Simulation summary

Within DFT (PBEsol), a (110) film of Ta5W4Ru (thickness ≈ 9 Å, Co substituted for the outermost Ru) is found to have an average nearest-neighbor distance of 2.670 Å, a vertical distance between the top and bottom atoms of 6.746 Å and a substituent–host NN distance in the slab of 2.460 Å.
the orthorhombic VNiSi (100) surface (Pnma) (5.9 Å thick layer) was studied in DFT (PBEsol), where its average nearest-neighbor distance equals 2.325 Å, its film thickness t from the outermost nuclear positions equals 5.563 Å and its smallest interatomic separation equals 2.254 Å.
The (110) surface of WMoAl2 (P4mm) (11.4 Å film) was studied in r2SCAN meta-GGA, where its average nearest-neighbor distance equals 2.633 Å, its film thickness t from the outermost nuclear positions equals 9.332 Å and its smallest interatomic separation equals 2.528 Å.
the monoclinic BiBO3 (001) surface (P21/c) (7.9 Å thick layer) was studied in HSE06 hybrid DFT, where its average nearest-neighbor distance equals 1.515 Å, its film thickness t from the outermost nuclear positions equals 6.836 Å and its smallest interatomic separation equals 1.361 Å.